compound, space group, theory, remark, result, measured
Pt2CuGa intermetallic, No. 139, r2SCAN, -, net moment 0.00 μB per atom, -
lithium palladium hydride (Li3PdH4), No. 187, PBEsol, -, density 3.28 g/cm³; states at Fermi level 0.05 per eV per atom, -
potassium gold phosphide (K2AuP), No. 63, r2SCAN+rVV10, -, density 4.67 g/cm³; energy above competing phases -63 meV/atom; cohesive energy 2.88 eV/atom, -
beryllium titanium nitride (BeTi2N3), No. 186, r2SCAN+rVV10, -, energy of formation -1.65 eV per atom, -
samarium nitride (SmN), No. 225, r2SCAN, -, energy of formation -1.73 eV per atom, formation enthalpy = -330 kJ/mol (rock salt)
rubidium lithium cobalt hydride (RbLiCoH5), No. 47, r2SCAN, -, computed band gap 0.93 eV, -
ThTe3, Cmcm, "r2SCAN+rVV10, for the best-conducting or the mean polarisation", above a zero of ε1 at 1.97 eV that is too damped to count, energy of the lowest plasmon for the best-conducting or the mean polarisation 16.20 eV, -
BiI2ClO6, P-3, "a learned potential, harmonic, on a structure that the potential relaxed and DFT didn't", -, "lowest optical phonon at Γ (negative if imaginary) by a learned potential -77 cm⁻¹; highest phonon at Γ without the LO shift by a learned potential 839 cm⁻¹; lowest phonon among the waves that double the cell (negative if imaginary) by a learned potential -56 cm⁻¹; most imaginary phonon (negative, or 0 if there is none) by a learned potential -77 cm⁻¹; top of the phonon spectrum by a learned potential 848 cm⁻¹", -
Ba2TaN3, C2/c, HSE06, -, computed least direct gap 2.99 eV, -
B1 Na2 P2 Rb1, No. 139, r2SCAN+rVV10, -, density 2.17 g/cm³; energy above competing phases 12 meV/atom; cohesive energy 3.24 eV/atom, -
rubidium copper tantalum sulfide (RbCu2TaS4), No. 28, "r2SCAN with independent particles and HSE06's gap, at long wavelengths", -, long-wave birefringence by independent particles 0.217; long-wave refractive index by independent particles 2.17, -
defect chalcopyrite HgAl2S4, -, the Wannier-Mott model (on r2SCAN's masses and permittivity), -, radius of the exciton by the Wannier-Mott model 14.9 Å; binding energy of the exciton by the Wannier-Mott model 0.090 eV, -